[LDA] Bi1 K1 Te2 (R-3m, rhombohedral) (remark: doubtful): orientationally averaged electronic relative permittivity εr,∞ = 12.13, zero-frequency electronic refractive index (directional average) = 3.483